DFT results

Compound  System  Method  Remark  ⁶⁹Ga isotropic hyperfine coupling constant [MHz]  Smallest-magnitude ⁶⁹Ga A-tensor principal value [MHz]  Principal value of A(⁶⁹Ga) with the second-largest magnitude [MHz]  Principal value of A(⁶⁹Ga) with the largest magnitude [MHz]
amorphous InGaZnO4 of low density (4.75 g/cm³)  Ga atom (neighbours O at 1.80, 1.86 and 1.88 Å; nearest metal Zn at 2.79 Å; 1.78 Å from the defect) with the most spin in its sphere at an O vacancy (charge +1; the missing O was bonded to 2 In and 1 Ga; nearest metals Ga at 1.8 Å, In at 2.3 Å, In at 2.6 Å, Zn at 2.7 Å and Ga at 3.1 Å)  LAK on r2SCAN geometries  not checked against measurements; a learned potential made the glass; the isotropic part lacks core polarization; this form is never the stable one in HSE06  1811  1742  1743  1947
amorphous Ga$_{2}$O$_{3}$ (a-Ga$_{2}$O$_{3}$)  Ga atom (neighbours O at 1.85, 1.87 and 1.89 Å; nearest metal Ga at 2.86 Å; 1.81 Å from the defect) with the most spin in its sphere at an O vacancy holding one H (charge 0; as H on metal; the missing O was bonded to 3 Ga; nearest metals Ga at 1.7 Å, Ga at 1.8 Å, Ga at 2.1 Å, Ga at 3.4 Å and Ga at 3.4 Å)  HSE06 on r2SCAN geometries  not checked against measurements; a learned potential made the glass; this method's Ga and In couplings were 30 to 70% too small in two measured radicals; the isotropic part lacks core polarization; this form is never the stable one in HSE06  2502  2427  2430  2649
amorphous Ga-Zn oxide (Ga:Zn = 5:1)  Ga atom (neighbours O at 1.81, 1.82, 1.87 and 1.89 Å; nearest metal Ga at 3.02 Å; 5.18 Å from the defect) at an O vacancy holding one H (charge 0; as H on metal; the missing O was bonded to 3 Ga; nearest metals Ga at 1.8 Å, Ga at 1.9 Å, Ga at 2.8 Å, Ga at 2.9 Å and Zn at 3.4 Å)  r²SCAN  not checked against measurements; a learned potential made the glass; the structure isn't a minimum in HSE06; this method's Ga and In couplings were 30 to 70% too small in two measured radicals; the isotropic part lacks core polarization; this form is never the stable one in HSE06  45.4  42.4  43.0  50.7
non-crystalline Ga-Zn oxide of metal composition Ga:Zn = 1:1  Ga atom (neighbours O at 1.78, 1.83 and 1.87 Å; nearest metal Ga at 2.83 Å; 2.29 Å from the defect) at an O vacancy holding one H (charge 0; as H on metal; the missing O was bonded to 2 Ga and 1 Zn; nearest metals Zn at 1.9 Å, Ga at 1.9 Å, Ga at 2.3 Å, Zn at 3.3 Å and Ga at 3.3 Å)  LAK on r2SCAN geometries  not checked against measurements; a learned potential made the glass; the isotropic part lacks core polarization; this form is never the stable one in HSE06  481  428  429  586